{"formula": "1:2 ordered perovskite barium nickel niobate", "xc": "r²SCAN+U", "percentage lattice strain Δa/a at 1% volume dilatation": 0.34, "percent change in lattice parameter c per 1% change in volume": 0.33}
{"formula": "CrPSe4", "sg": "No. 12", "xc": "r²SCAN+rVV10", "percentage lattice strain Δa/a at 1% volume dilatation": 0.08, "percent change in lattice parameter b per 1% change in volume": 0.18, "percent change in lattice parameter c per 1% change in volume": 0.74}
{"formula": "CaFe2O4-type strontium indium oxide", "xc": "r²SCAN", "percentage lattice strain Δa/a at 1% volume dilatation": 0.41, "percent change in lattice parameter b per 1% change in volume": 0.28, "percent change in lattice parameter c per 1% change in volume": 0.31}
{"formula": "Zr2TaC2", "sg": "No. 15", "xc": "r²SCAN", "percentage lattice strain Δa/a at 1% volume dilatation": 0.28, "percent change in lattice parameter b per 1% change in volume": 0.43, "percent change in lattice parameter c per 1% change in volume": 0.28}
{"formula": "Ba2TaO4", "sg": "I4/mmm", "xc": "r²SCAN", "percentage lattice strain Δa/a at 1% volume dilatation": 0.30, "percent change in lattice parameter c per 1% change in volume": 0.39}
{"formula": "corundum-type diindium trioxide", "xc": "r²SCAN", "percentage lattice strain Δa/a at 1% volume dilatation": 0.25, "percent change in lattice parameter c per 1% change in volume": 0.49}
{"formula": "Ba2(BO3)Br", "sg": "No. 164", "xc": "r²SCAN", "percentage lattice strain Δa/a at 1% volume dilatation": 0.21, "percent change in lattice parameter c per 1% change in volume": 0.58}
{"formula": "VPd2", "sg": "No. 71", "xc": "r²SCAN", "percentage lattice strain Δa/a at 1% volume dilatation": 0.39, "percent change in lattice parameter b per 1% change in volume": 0.26, "percent change in lattice parameter c per 1% change in volume": 0.35}
{"formula": "Ba3Lu4O9", "sg": "R3", "xc": "r²SCAN", "percentage lattice strain Δa/a at 1% volume dilatation": 0.33, "percent change in lattice parameter c per 1% change in volume": 0.35}
{"formula": "CaSb2F8", "sg": "No. 12", "xc": "r²SCAN+rVV10", "percentage lattice strain Δa/a at 1% volume dilatation": 0.30, "percent change in lattice parameter b per 1% change in volume": 0.23, "percent change in lattice parameter c per 1% change in volume": 0.51}
{"formula": "CaAuIn", "sg": "No. 62", "xc": "r²SCAN", "percentage lattice strain Δa/a at 1% volume dilatation": 0.47, "percent change in lattice parameter b per 1% change in volume": 0.27, "percent change in lattice parameter c per 1% change in volume": 0.26}
{"formula": "Cs2Ag2ZrTe4", "sg": "C222", "xc": "r²SCAN+rVV10", "percentage lattice strain Δa/a at 1% volume dilatation": 0.28, "percent change in lattice parameter b per 1% change in volume": 0.45, "percent change in lattice parameter c per 1% change in volume": 0.27}
{"formula": "Sr6Fe(CN2)2N3", "sg": "P21212", "xc": "r²SCAN", "percentage lattice strain Δa/a at 1% volume dilatation": 0.25, "percent change in lattice parameter b per 1% change in volume": 0.36, "percent change in lattice parameter c per 1% change in volume": 0.40}
{"formula": "InAl2N3", "sg": "No. 9", "xc": "r²SCAN", "percentage lattice strain Δa/a at 1% volume dilatation": 0.33, "percent change in lattice parameter b per 1% change in volume": 0.32, "percent change in lattice parameter c per 1% change in volume": 0.35}
{"formula": "zinc molybdenum oxide (ZnMoO4)", "sg": "No. 2", "xc": "r²SCAN", "percentage lattice strain Δa/a at 1% volume dilatation": 0.28, "percent change in lattice parameter b per 1% change in volume": 0.23, "percent change in lattice parameter c per 1% change in volume": 0.53}
{"formula": "γ-Bi2MoO6", "xc": "r²SCAN", "percentage lattice strain Δa/a at 1% volume dilatation": 0.32, "percent change in lattice parameter b per 1% change in volume": 0.26, "percent change in lattice parameter c per 1% change in volume": 0.42}